Calculations on Au1 Se3 V1 (space group Pm, no. 6) with r2SCAN+rVV10 yield a computed minimum vertical gap between the valence and conduction bands of 0.55 eV. Calculations on F2 O1 Pt1 (space group Cmc2_1, no. 36) with r2SCAN+rVV10 yield a formation energy from the elements of -1.16 eV/atom. With r2SCAN+rVV10, we obtain for Cr9Te (space group P4/mmm) a mean atomic volume of 14.9 Å3/atom. With r2SCAN meta-GGA, we obtain for Ba1 Sb2 V2 (space group Pnma, no. 62) a mean atomic volume of 28.6 Å3/atom.